Computed values

* Co$_{3}$NiTa$_{2}$ (R$\bar{3}$m): EAM (force field) (remark: doubtful: the cell and its end members may not have kept one structure) excess enthalpy over a mechanical mixture of Fd$\bar{3}$m TaCo$_{2}$ and Fd$\bar{3}$m TaNi$_{2}$ 0.635 meV atom⁻¹
* CoNiTa (Imma): SevenNet-l3i5 (machine-learned potential) (remark: doubtful: the cell and its end members may not have kept one structure) excess enthalpy over a mechanical mixture of Fd$\bar{3}$m TaCo$_{2}$ and Fd$\bar{3}$m TaNi$_{2}$ -12.87 meV atom⁻¹